Calculated properties

| formula | symmetry | measured | functional | result |
|---|---|---|---|---|
| CaCuZn2Al4 | P4/mmm | - | r2SCAN | G 51 GPa; modulus of elasticity 126 GPa |
| BaTa2O6 | C2/m | - | PBE | volume per atom 16.1 Å3/atom |
| VCo2B4 | Immm | - | r2SCAN | E_f -0.51 eV/atom |
| MnMgCs₂F₆ | P4/mmm, tetragonal | - | HSE06 | E_f -3.10 eV/atom |
| Co₄Fe₅Si₃ | P3̄m1, trigonal | - | r2SCAN | volume per atom 10.8 Å3/atom |
| HfRbCsF₆ | Cc, monoclinic | - | r2SCAN | E_f -3.68 eV/atom |
| SnMn₂O₄ | Imma, orthorhombic | SnMn2O4 (spinel, Fd-3m): saturation moment per atom = 0.0543 μB (magnetisation) | r2SCAN+U | max. atomic moment 4.23 μB; μ_0M 0.00 T; E(lowest non-FM order) − E(FM) -35 meV per magnetic atom |
| RbGeH3 | R3m | - | r2SCAN | E_f -0.16 eV/atom |